## a free-standing (110) film of 6 cation layers cut from rutile (P42/mnm) TiO2, 2×1 cell, bare, doped with 2 Dy for Ti and 1 O vacancy per 38 Å² cell, dopants in the outermost cation layer
r2SCAN+rVV10 results
remark: not checked against measurements; includes a lasting rearrangement of the host
solution energy (taking up bixbyite Dy2O3 and giving off rutile TiO2): 0.378 eV per Dy
vacuum-level step change ΔΔE_vac (doped minus undoped, dopant side minus opposite side): -0.50 eV